DFT results

gaseous In(CF3)3, name: tris(trifluoromethyl)indium | ωB97M-V//ωB97X-D3(BJ) | root-mean-square radius of the extra electron's orbital in the relaxed anion 1.9 Å
gaseous RhCl(CO)2, name: dicarbonylchlororhodium | ωB97M-V//ωB97X-D3(BJ) | root-mean-square radius of the extra electron's orbital in the relaxed anion 1.8 Å